Calculated properties

Q: What does RPBE//r²SCAN+rVV10 give for the reaction La(en)* + 3 F* → La vacancy + LaF3(en)(g) (en = ethylenediamine) at a top La atom (originally bonded to 9 F) on LaF3(0001) facet (lateral cell area of 1.33 nm²) (remark: not checked against measurements)?
A: The desorption energy (E_des) of the etch product is 2.40 eV.